Computed values

| formula | symmetry | functional | result |
|---|---|---|---|
| SrCaCoN₂ | No. 12 | r²SCAN | energy gain ΔE of the spin-spiral (SS) state vs. the lowest collinear state 0.4 meV per magnetic atom |
| CuMnGaO₃ | No. 156 | r2SCAN+U | energy gain ΔE of the spin-spiral (SS) state vs. the lowest collinear state 17.2 meV per magnetic atom; twist rate of the spin spiral 814 ° per nm; spin-spiral period 4 Å; deviation from collinearity of the nearest mutually rotated spins in the spin spiral 60 deg |
| La₄GdO₇ | No. 8 | r²SCAN | energy gain ΔE of the spin-spiral (SS) state vs. the lowest collinear state 1.7 meV per magnetic atom; twist rate of the spin spiral 277 ° per nm; spin-spiral period 13 Å; deviation from collinearity of the nearest mutually rotated spins in the spin spiral 72 deg |
| BaCu2O3 | Pnma | r2SCAN+U | energy gain ΔE of the spin-spiral (SS) state vs. the lowest collinear state 0.3 meV per magnetic atom |
| Fe₃Al₂B₂ | No. 65 | r²SCAN | energy gain ΔE of the spin-spiral (SS) state vs. the lowest collinear state 0.0 meV per magnetic atom; deviation from collinearity of the nearest mutually rotated spins in the spin spiral 0.00 deg; twist rate of the spin spiral 0 ° per nm |
| Mn₇SiO₁₆ | No. 71 | r2SCAN+U | energy gain ΔE of the spin-spiral (SS) state vs. the lowest collinear state 1.7 meV per magnetic atom; twist rate of the spin spiral 230 ° per nm; spin-spiral period 16 Å |
| hexagonal FeInO₃ | - | r2SCAN+U | energy gain ΔE of the spin-spiral (SS) state vs. the lowest collinear state 12.1 meV per magnetic atom; twist rate of the spin spiral 718 ° per nm; spin-spiral period 5 Å; deviation from collinearity of the nearest mutually rotated spins in the spin spiral 60 deg |
| CuFeSc2O5 | Pmma | r2SCAN+U | energy gain ΔE of the spin-spiral (SS) state vs. the lowest collinear state 0.0 meV per magnetic atom; deviation from collinearity of the nearest mutually rotated spins in the spin spiral 0.00 deg; twist rate of the spin spiral 0 ° per nm |
| Mg7V5O12 | Cm | r2SCAN+U | energy gain ΔE of the spin-spiral (SS) state vs. the lowest collinear state 3.7 meV per magnetic atom; twist rate of the spin spiral 354 ° per nm; spin-spiral period 10 Å; deviation from collinearity of the nearest mutually rotated spins in the spin spiral 80 deg |
| Cu2FeAlO4 | R-3m | r2SCAN+U | energy gain ΔE of the spin-spiral (SS) state vs. the lowest collinear state 0.4 meV per magnetic atom |
| CoFe₂In₃AlO₁₀ | No. 160 | r2SCAN+U | energy gain ΔE of the spin-spiral (SS) state vs. the lowest collinear state 5.2 meV per magnetic atom; spin-spiral period 9 Å; deviation from collinearity of the nearest mutually rotated spins in the spin spiral 65 deg; twist rate of the spin spiral 390 ° per nm |
| FeGe2 | I4/mcm | r²SCAN | energy gain ΔE of the spin-spiral (SS) state vs. the lowest collinear state 0.0 meV per magnetic atom; twist rate of the spin spiral 0 ° per nm; deviation from collinearity of the nearest mutually rotated spins in the spin spiral 0.00 deg; fraction of the spin-twist energy cost canceled by competing exchange interactions 65 % |